Calculated properties

## reaction 2 AlH3(N(CH3)3)(g) + 2 WOCl4(g) → W(s) + WO2Cl2(g) + 2 AlCl3(g) + 2 N(CH3)3(g) + 3 H2(g)
rev-vdW-DF2 results
remark: this method missed its lab check, putting depositions too far uphill
reaction energy without zero-point or thermal corrections: -4.09 eV
ΔG_rxn (200 °C, each gas at 1 bar): -6.77 eV
ΔG_rxn (300 °C, each gas at 1 bar): -7.28 eV
ΔG_rxn (400 °C, each gas at 1 bar): -7.80 eV